DFT results

Within r2SCAN+rVV10 with HSE06 band edges, MgSiAs2(101) (I-42d) grown on Ba2PdF6(100) (Cmce) is found to have a valence offset (film less substrate) of 2.88 eV and a conduction offset (film less substrate) of 0.61 eV. NbPd3/AlGaN2(0001) was studied in r2SCAN with HSE06 band edges (remark: this method failed its lab check), where its electron barrier equals 1.62 eV and its hole barrier equals 2.57 eV. BeF2(10-11) (P3121)/CsCl(110) (Pm-3m) was studied in r2SCAN+rVV10, where its work of separation equals 0.32 J/m², its shortest distance across equals 2.01 Å and its interface dipole equals 0.15 eV. the trigonal boria-structured B2O3(01−11)–W(110) interface was studied in r2SCAN+rVV10 with HSE06 band edges, where its electron barrier equals 3.25 eV. an arsenene/In2Se3-oct heterobilayer was studied in r2SCAN+rVV10 with HSE06 band edges, where its electron barrier from the lower sheet into the upper equals 1.614 eV. Within r2SCAN+rVV10 with HSE06 band edges, P-3m1 SrMg2Sb2(0001) on P4/nmm PbClF(001) is found to have a valence offset (film less substrate) of 3.72 eV. CaPtF6(01-12) (R-3) grown on DyCl3(021) (Cmcm) was studied in r2SCAN+rVV10 with HSE06 band edges (remark: 4f levels left out), where its valence offset (film less substrate) equals -1.26 eV and its conduction offset (film less substrate) equals -1.40 eV. Within r2SCAN+rVV10, ZrSiS(001) (P4/nmm)/CoAl2O4(100) (Fd-3m) (remark: this method failed a lab check: work of separation) is found to have a work of separation of 1.37 J/m². YGe(010) (Cmcm)/AlGaAs2(100) (P-4m2) [zincblende (110)] was studied in r2SCAN+rVV10, where its shortest distance across equals 2.72 Å and its interface dipole equals -2.34 eV. Within r2SCAN+rVV10, NiGe(001) (Pnma)/BN(0001) (P63/mmc) is found to have a shortest distance across of 3.17 Å and an interface dipole of 0.66 eV. Within r2SCAN+rVV10, P63/mmc BN(0001) on P-3m1 Nd2O3(0001) is found to have a work of separation of 0.38 J/m², a shortest distance across of 3.09 Å and an interface dipole of -0.18 eV. Within r2SCAN+rVV10, monolayer MoS2 on TaSe2 is found to have a unrelaxed work of separation of 0.301 J/m², a spacing of 3.372 Å, a work function of the contact of 5.624 eV and a change of vacuum level on adding the sheet of -0.066 eV. AlAs(100) (F-43m) grown on CdSe(110) (F-43m) was studied in r2SCAN+rVV10 with HSE06 band edges, where its valence offset (film less substrate) equals 0.34 eV and its conduction offset (film less substrate) equals 0.93 eV. PbBr2(001) (Pnma) grown on InS(010) (Pnnm) was studied in r2SCAN+rVV10 with HSE06 band edges, where its valence offset (film less substrate) equals -1.25 eV. Within r2SCAN+rVV10 with HSE06 band edges, I4/mmm Ba2ZrO4(001) on Fd-3m ZnCr2O4(100) is found to have a valence offset (film less substrate) of 0.53 eV and a conduction offset (film less substrate) of 0.89 eV. Within r²SCAN, HfO2 with a Nb3W overlayer (remark: a learned potential made the glass) is found to have a work function of the parted electrode of 3.809 eV and a unrelaxed work of separation of 3.203 J/m². Within r2SCAN+rVV10 with HSE06 band edges, GaAs(111)B (F-43m) grown on La2O3(0001) (P-3m1) is found to have a valence offset (film less substrate) of 2.57 eV and a conduction offset (film less substrate) of -1.39 eV. Within r2SCAN+rVV10, Ba3As2O8(01-12) (R-3m)/GaAs(110) (F-43m) is found to have a work of separation of 0.84 J/m², a shortest distance across of 2.04 Å and an interface dipole of -2.15 eV. Fd-3m La2Zr2O7(110) on Im-3m W(110) was studied in r2SCAN+rVV10 (remark: this method missed its lab check), where its static permittivity of the film's bulk crystal along the normal equals 28.1 and its electronic permittivity of the film's bulk crystal along the normal equals 4.48. CoSn2 on F-terminated diamond(111) was studied in r²SCAN, where its interface energy equals -5.18 J/m². Within r2SCAN+rVV10, NbAs2(20-1) (C2/m)/Ta2Se(001) (P4/nmm) is found to have a work of separation of 0.75 J/m², a shortest distance across of 3.09 Å and a contact potential of 1.45 eV. HfO2(011) (Pbca) grown on CaNb2O4(010) (Pbcm) was studied in r2SCAN+rVV10 with HSE06 band edges, where its valence offset (film less substrate) equals -4.29 eV and its conduction offset (film less substrate) equals -0.38 eV. Within r2SCAN with HSE06 band edges, TiS/diamond(111) (remark: this method failed its lab check) is found to have an electron barrier of 3.92 eV and a hole barrier of 1.38 eV. Within r2SCAN+rVV10, AlAs(110) (F-43m)/ZnSiAs2(110) (I-42d), fit 3 is found to have a work of separation of 0.97 J/m², a shortest distance across of 2.36 Å and an interface dipole of -0.09 eV. ZrSi2/ZnO(10-10) was studied in r2SCAN with HSE06 band edges (remark: this method failed its lab check), where its electron barrier equals -0.37 eV and its hole barrier equals 2.87 eV. MoNi3/GaN(000-1) was studied in r2SCAN with HSE06 band edges (remark: this method failed its lab check), where its electron barrier equals 1.46 eV and its hole barrier equals 1.69 eV. interfacial Ti_Ni in NiSi2(001)/Si(001) (0.84×10¹⁴ cm⁻²) was studied in r²SCAN (remark: another sort of site lies lower; an idealized interface; this method failed its lab check), where its segregation energy (from the interior of NiSi2) equals -0.03 eV and its shift of the electron barrier (doped less clean) equals 0.00 eV. Within r2SCAN+rVV10, MgSiN2(010) (Pna21)/CdSe(11-20) (P63mc) is found to have a work of separation of 0.79 J/m², a shortest distance across of 2.31 Å and an interface dipole of -0.96 eV. Within HSE06 + spin-orbit coupling, GaSb/In0.625Ga0.375As on GaSb(110) is found to have an electron barrier from the first layer into the second of -1.025 eV, a hole barrier from the first layer into the second of 0.491 eV, a computed first layer's gap of 0.593 eV and a computed second layer's gap of 0.059 eV. CuS2(100) (Pa-3)/CaB2O4(001) (Pbcn) was studied in r2SCAN+rVV10 (remark: this method failed a lab check: work of separation), where its work of separation equals 0.33 J/m². Rh2Sn/diamond(100) was studied in r²SCAN, where its interface energy equals 4.09 J/m². Within r2SCAN with HSE06 band edges, ZrO2 with a crystalline W3Nb overlayer, interfacial oxygen 7 nm⁻² (remark: a learned potential made the glass; doubtful) is found to have a hole barrier of 3.49 eV.